First-principles data

| Crystal | Symmetry | System | Method | Remark | Electron effective mass [m0] |
|---|---|---|---|---|---|
| Zn₂AlInP₂S₂ | R3m, rhombohedral | 1 + 1 superlattice | BLYP | - | 0.13 |
| MgZnSi₂O₆ | P2/m, monoclinic | 2 + 2 superlattice | revPBE | doubtful: it relaxed to a cell whose proportions differ from the given one's by over 8% | 0.36 |